DFT results

Compound & Space group & Functional & Width of hyperbolic range [eV] & Mean interband ε2 from 800 to 2500 nm \\
\hline
TaNb6Mo2 & C2/m & DFT-r2SCAN & 0.00 & 43 \\